At the r2SCAN shifted to the HSE06 gap level, Ag2NaAsS4 [I-42m] shows a refractive index in the long-wavelength limit of 2.39, an electronic dielectric constant of 5.73, a n at 589 nm of 2.66, a Δn(λ → ∞) of 0.005, a birefringence (λ = 589 nm) of 0.045 and a threshold energy for direct absorption of 1 per micrometer of 2.33 eV.
At the r2SCAN shifted to the HSE06 gap level, PuLaLi2F8 [I-4] shows a refractive index in the long-wavelength limit of 1.51, an electronic dielectric constant of 2.28, a n at 589 nm of 1.52, a Δn(λ → ∞) of 0.025, a birefringence (λ = 589 nm) of 0.026 and an Abbe's number of 86.